According to DFT-r2SCAN, Sc₆MgRh₅ in Immm has a plasma frequency of 3.33 eV, a rms Fermi velocity of 4.06 ×10⁵ m/s, a resistivity times mean free path of 19.4 ×10⁻¹⁶ Ω m², a lowest plasma frequency of 3.22 eV, a highest plasma frequency of 3.50 eV and a resistivity times mean free path along best axis of 18.9 ×10⁻¹⁶ Ω m².

According to DFT-r2SCAN, MgCu₂Zn₃ in P6₃/mmc has a resistivity times mean free path along worst axis of 12.6 ×10⁻¹⁶ Ω m².

According to DFT-r2SCAN, Pt₈Sn in I4/mmm has a bulk modulus of 252 GPa.

According to DFT-r2SCAN, Ba₄IrGa in C2/c has a hydrostatic bulk modulus of 18.0 GPa.